AlCuNiCo (space group I-4m2) was studied in PBEsol, where its Drude plasma energy ħω_p along the c axis equals 5.021 eV, its direction-averaged ρλ equals 10.07 10⁻¹⁶ Ω m², its ρλ figure of merit for basal-plane transport equals 11.23 10⁻¹⁶ Ω m² and its c-axis resistivity–mean free path product equals 8.347 10⁻¹⁶ Ω m².